Computed values

detailed balance with unit sticking on rev-vdW-DF2 predicts that Cu(P(CH3)3)Cp adsorbed on Al/Cu-terminated θ-CuAl2(101) (remark: this method missed its lab check on binding energies; a bond is so stretched that an adsorbate may be little more than its pieces; some starts fell apart, so it may be short-lived) has a log10 of the desorption rate constant in s⁻¹ at 200 °C of 0.1, a log10 of the desorption rate constant in s⁻¹ at 300 °C of 3.1 and a log10 of the desorption rate constant in s⁻¹ at 400 °C of 5.2.
detailed balance with unit sticking on rev-vdW-DF2 gives Al(CH3CH(CH2)CH3)Cl2 on the Al/Ru-terminated RuAl(110) surface (remark: this method missed its lab check on binding energies) a log10 of the desorption rate constant in s⁻¹ at 200 °C of -8.5, a log10 of the desorption rate constant in s⁻¹ at 300 °C of -3.8 and a log10 of the desorption rate constant in s⁻¹ at 400 °C of -0.5.
detailed balance with unit sticking on rev-vdW-DF2 gives CpH adsorbed on Ir(100) (remark: this method missed its lab check on binding energies) a log10 of the desorption rate constant in s⁻¹ at 200 °C of -13.4, a log10 of the desorption rate constant in s⁻¹ at 300 °C of -7.8 and a log10 of the desorption rate constant in s⁻¹ at 400 °C of -3.9.
detailed balance with unit sticking on RPBE//rev-vdW-DF2 predicts that Al(CH3O)I2* on Al-terminated D0₂₃ (tI16) ZrAl3(110) (remark: the same calculation in rev-vdW-DF2 missed its lab check on binding energies) has a log10 of the desorption rate constant in s⁻¹ at 200 °C of -1.4, a log10 of the desorption rate constant in s⁻¹ at 300 °C of 2.0 and a log10 of the desorption rate constant in s⁻¹ at 400 °C of 4.3.
detailed balance with unit sticking on rev-vdW-DF2 gives SiHCl3* on Rh(100) (remark: this method missed its lab check on binding energies; some starts fell apart, so it may be short-lived) a log10 of the desorption rate constant in s⁻¹ at 200 °C of 10.0, a log10 of the desorption rate constant in s⁻¹ at 300 °C of 10.9 and a log10 of the desorption rate constant in s⁻¹ at 400 °C of 11.6.
detailed balance with unit sticking on optB88-vdW//rev-vdW-DF2 gives cyclo[CH2CH2CH2CH2CH2CH2CHCH] adsorbed on Al/Cu-terminated η2-CuAl(001) (axes b < c < a) (remark: the same calculation in rev-vdW-DF2 missed its lab check on binding energies) a log10 of the desorption rate constant in s⁻¹ at 200 °C of 2.1, a log10 of the desorption rate constant in s⁻¹ at 300 °C of 4.9 and a log10 of the desorption rate constant in s⁻¹ at 400 °C of 6.8.
detailed balance with unit sticking on r²SCAN+rVV10//rev-vdW-DF2 predicts that cyclo[CH2CH2CH2CH2CH2](ads) on Ti5Si3(0001), Si/Ti-terminated (remark: the same calculation in rev-vdW-DF2 missed its lab check on binding energies; run without spin, with rev-vdW-DF2's change with spin added; the program warned about an electronic state) has a log10 of the desorption rate constant in s⁻¹ at 200 °C of 9.7, a log10 of the desorption rate constant in s⁻¹ at 300 °C of 11.0 and a log10 of the desorption rate constant in s⁻¹ at 400 °C of 11.9.
detailed balance with unit sticking on r²SCAN+rVV10//rev-vdW-DF2 gives N(CH3)3 adsorbed on the Al-terminated Ni2Al3(10-11) surface (remark: the same calculation in rev-vdW-DF2 missed its lab check on binding energies) a log10 of the desorption rate constant in s⁻¹ at 200 °C of 5.1, a log10 of the desorption rate constant in s⁻¹ at 300 °C of 7.1 and a log10 of the desorption rate constant in s⁻¹ at 400 °C of 8.5.